DFT results

Compound & Space group & System & Functional & Remark & Result \\
\hline
NbV$_2$S$_6$ & Cm & - & DFT-PBEsol & - & near-Fermi-level density of states (DOS, window half-width ≈ 0.4 eV) 0.518 states/eV per atom; spin polarisation in the vicinity of the Fermi level -20.74 %; max. atomic spin moment m$_s$ 1.046 μB \\
ordered NbWS$_{3.5}$Te$_{0.5}$ & P3m1 & neutral S on the W site (S$_{W}$) (site 2 of 2), periodic cell with 36 atoms & GFN1-xTB (tight binding) & doubtful: the cells may differ in a second way, such as a distortion that only some of them made, so their differences needn't come from the stated change & near-Fermi-level density of states (DOS, window half-width ≈ 0.4 eV) 0.572 states/eV per atom \\
YB$_6$ & Pm$\bar{3}$m & - & OFR2 & - & near-Fermi-level density of states (DOS, window half-width ≈ 0.4 eV) 0.121 states/eV per atom \\
Cr$_8$N & P4$_2$/mnm & - & DFT (LDA) & doubtful: the cells may be in different spin or electronic states, so their differences needn't come from the stated change & near-Fermi-level density of states (DOS, window half-width ≈ 0.4 eV) 1.011 states/eV per atom \\
HfCoNiZn & F$\bar{4}$3m & - & DFT-r2SCAN & - & near-Fermi-level density of states (DOS, window half-width ≈ 0.4 eV) 0.671 states/eV per atom \\
HfCoPt$_2$ & P4/mmm & Au substitutional on Pt (Au$_{Pt}$), dopant: Au, 6.25% & DFT-PBEsol & - & near-Fermi-level density of states (DOS, window half-width ≈ 0.4 eV) 0.600 states/eV per atom; spin polarisation in the vicinity of the Fermi level -50.83 %; net spin magnetic moment per cell 5.707 μB; max. atomic spin moment m$_s$ 0.764 μB \\
VCrIr$_6$ & P$\bar{6}$m2 & Co substitutional on Ir (Co$_{Ir}$) (site 2 of 2), 1 in every 18 substituted & r2SCAN+rVV10 & - & near-Fermi-level density of states (DOS, window half-width ≈ 0.4 eV) 0.636 states/eV per atom \\
NaCl-type InTe & - & Sr substitutional on In (Sr$_{In}$), 1 in every 16 substituted & DFT-r2SCAN & - & near-Fermi-level density of states (DOS, window half-width ≈ 0.4 eV) 0.438 states/eV per atom \\
HfTi$_4$NbN$_6$ & P4mm & Pb substitutional on Hf (Pb$_{Hf}$), 1 in every 4 substituted & HSE03 & - & near-Fermi-level density of states (DOS, window half-width ≈ 0.4 eV) 0.287 states/eV per atom \\
Sc4BBi2 & I4/mmm & Sb substituting for Bi, 1 in 10 & N12 & - & near-Fermi-level density of states (DOS, window half-width ≈ 0.4 eV) 0.630 states/eV per atom \\
Hf$_3$Rh$_2$Co & P4/mmm & Ir substitutional on Rh (Ir$_{Rh}$), dopant: Ir, 25% & DFT-PBEsol & doubtful & near-Fermi-level density of states (DOS, window half-width ≈ 0.4 eV) 0.842 states/eV per atom; net spin magnetic moment per cell 0.047 μB; max. atomic spin moment m$_s$ 0.782 μB \\
V$_2$ReMoS$_8$ & Pmm2 & - & r2SCAN+rVV10 & - & near-Fermi-level density of states (DOS, window half-width ≈ 0.4 eV) 0.285 states/eV per atom \\
La6Ge2AsTe3 & P-1 & neutral La vacancy (next to 2 As, 1 Ge and 3 Te), 36-atom cell & TM & doubtful: the average over energy may be far from the value at the Fermi level itself, and can even change the other way & near-Fermi-level density of states (DOS, window half-width ≈ 0.4 eV) 0.368 states/eV per atom \\
CaGa$_3$Al & I4mm & Cd substitutional on Al (Cd$_{Al}$), 1 in every 9 substituted & SOGGA & - & near-Fermi-level density of states (DOS, window half-width ≈ 0.4 eV) 0.267 states/eV per atom \\
SrLaAuIn & F$\bar{4}$3m & neutral missing In atom (v$_{In}$), periodic cell with 32 atoms & HISS & - & near-Fermi-level density of states (DOS, window half-width ≈ 0.4 eV) 0.474 states/eV per atom \\
MnFe$_4$Co$_2$ & Fmm2 & Ga substitutional on Co (Ga$_{Co}$) (site 2 of 2), dopant: Ga, 25% & optB88-vdW & - & near-Fermi-level density of states (DOS, window half-width ≈ 0.4 eV) 1.137 states/eV per atom; spin polarisation in the vicinity of the Fermi level 0.29 %; net spin magnetic moment per cell 24.38 μB; max. atomic spin moment m$_s$ 2.545 μB \\